First-principles data

Calculations on a surface N atom (bonded to 2 H and Si, and to Hf of the adsorbate; 0.1 Å above the adsorbate-free surface's top heavy atom) beside the adsorbed product of the step N-Hf(NH2)2(NEtMe)* + NH3 → N-Hf(NH2)3* + HNEtMe (earlier: Hf(NEtMe)4 binds at N-H and loses NEtMe as HNEtMe, then NH3 replaces the grafted group's NEtMe with NH2, releasing HNEtMe (twice)) on β-Si3N4(0001) with 6.0 NH2 and 6.0 NH per nm² (coverage 0.67 per nm²) with r2SCAN+rVV10 (remark: the product may have lower forms) yield a d<sub>min</sub>(N–H) of 1.01 Å, a d<sub>max</sub>(N–H) of 1.02 Å, an interatomic distance between bonded N and Si atoms of 1.76 Å and a N(surface)-Hf(adsorbate) bond distance of 2.53 Å.